Calculated properties

Formula; Space group; Theory; Incompressibility [GPa]
TiMo₄TaNb₆; Immm; MACE-MPA-0 (machine-learned potential); 212
ordered CdTe₀.₃₇₅Se₀.₅S₀.₁₂₅; P3m1; Stillinger-Weber (force field); 49
Ga₂S₅; C2/m; rev-vdW-DF2; 24
Sc₄GeS₃; I4/mmm; GGA-PBEsol; 101
TiHfSi; Pnma; MACE-MPA-0 (machine-learned potential); 163
SnNi₂O₄; Fd-3m; GGA-PBEsol; 185
VGe2; P6222; HSE; 160
La2Ir2Al2Ga; C2/m; HSE; 105
Li2SiS3; Cmc21; PET-OMAD-S (machine-learned potential); 39
Ge₉C; R3m; PET-OMAD-S (machine-learned potential); 73
Pb₂Na₂S₃; C2/m; MACE-MPA-0 (machine-learned potential); 25
GaPt₄Sc₅; P4/mmm; PET-MAD-S 1.6 (machine-learned potential); 111